DFT results

Calculations on Hf-doped brookite TiO₂ (3 Hf on Ti sites per 8 f.u.) (a single unstressed quasi-random cell) with HSE06 on r2SCAN+rVV10 geometries (remark: the same calculation in r2SCAN+rVV10 missed its lab check; these methods wrongly put other TiO2 phases below rutile; the brookite cell's phonons weren't tested) yield an energy relative to rutile of -37.8 meV per formula unit.